Calculated properties

## cubic CoFe3N4 in P-43m, cubic
r2SCAN meta-GGA results
bulk modulus: 158 GPa

## trigonal Mg2Fe2Se5 in P-3m1, trigonal
r2SCAN+rVV10, by a search for non-collinear orders results
net moment with spins free to turn: 0.00 μB per formula unit

## cubic ordered In0.75Ga0.25Bi in P-43m, cubic
r2SCAN+rVV10 results
net moment: 0.00 μB per atom

## cubic ScIr6Sn in Fm-3m, cubic
r2SCAN meta-GGA results
shear modulus: 118 GPa
Young's modulus: 309 GPa

## Cs4Ag2WSiS8 in C2
HSE06 hybrid DFT results
net moment: 0.00 μB per atom

## cubic Co7Zn(331) slab in Fm-3m, cubic
r2SCAN meta-GGA results
surface energy: 2.40 J/m²

## LiBe2BO4 in I-4
r2SCAN meta-GGA results
volume: 6.9 Å³ per atom

## rhombohedral SrZnGa2S5 in R-3c, rhombohedral
r2SCAN meta-GGA results
density: 3.67 g/cm³
energy above competing phases: 296 meV/atom
cohesive energy: 3.63 eV/atom

## cubic KSrTiOsO6 in F-43m, cubic
r2SCAN+U results
density: 6.40 g/cm³
energy above competing phases: 10 meV/atom
states at Fermi level: 0.09 per eV per atom

## trigonal Na2FeAlMo2O10 in P3m1, trigonal
r2SCAN+U results
largest atomic moment: 3.83 μB
magnetisation: 0.00 T
lead of parallel spins over the best other order: -231 meV per magnetic atom

## trigonal CoGaGe2 in P-3m1, trigonal
r2SCAN meta-GGA results
density: 7.13 g/cm³
energy above competing phases: 47 meV/atom
cohesive energy: 3.89 eV/atom
states at Fermi level: 0.28 per eV per atom

## tetragonal TiVFe2Ru4 in P4/mmm, tetragonal
r2SCAN meta-GGA results
density: 9.42 g/cm³
energy above competing phases: 19 meV/atom
cohesive energy: 5.78 eV/atom
states at Fermi level: 0.52 per eV per atom